Simulation summary

orthorhombic copper germanate, S_O (3-fold site), 1 in 18 / PBEsol+DMFT (remark: not the ground state) / long-time d-shell moment in the paramagnet (maximum over sites) 0.916 μB / largest instantaneous d-shell moment m_inst 0.967 μB